{"compound": "Mn_6 cluster on the clean InP(110) surface", "system": "lowest flat-lying form", "method": "r2SCAN+rVV10", "remark": "the flat form isn't level", "shortest Mn-Mn bond length in the cluster [Å]": 2.66, "nearest-neighbour distance to surface P [Å]": 2.40, "net Bader charge of the cluster [e]": 3.21, "m_s of the cluster (Hirshfeld, net) [Bohr magnetons]": 8.8, "adhesion energy from a single-point free-cluster reference at the supported geometry (positive if bound) [eV]": 12.11}
{"compound": "5-atom Mn cluster on bare W-terminated WC(0001)", "system": "lowest flat-lying form", "method": "r2SCAN+rVV10", "shortest Mn-Mn bond length in the cluster [Å]": 2.69, "nearest-neighbour distance to surface W [Å]": 2.66, "net Bader charge of the cluster [e]": 0.68, "m_s of the cluster (Hirshfeld, net) [Bohr magnetons]": 20.4, "adhesion energy from a single-point free-cluster reference at the supported geometry (positive if bound) [eV]": 12.40}
{"compound": "Mn_5/β-Mo2N(001) (bare surface)", "system": "lowest flat-lying form", "method": "PBEsol", "shortest Mn-Mn bond length in the cluster [Å]": 2.74, "nearest-neighbour distance to surface N [Å]": 1.85, "net Bader charge of the cluster [e]": 0.73, "m_s of the cluster (Hirshfeld, net) [Bohr magnetons]": 12.2, "adhesion energy from a single-point free-cluster reference at the supported geometry (positive if bound) [eV]": 13.97}